Computed values

Compound & Symmetry & System & Theory & Remark & Dissociative adsorption energy of H$_2$ with fragments on neighboring sites, relaxed and evaluated with a machine-learned potential [eV] \\
\hline
TiAuAl & P63/mmc & (0001) surface & PET-MAD, on structures that it relaxed and DFT didn't & on (0001), nearest to Al and Ti & 0.09 \\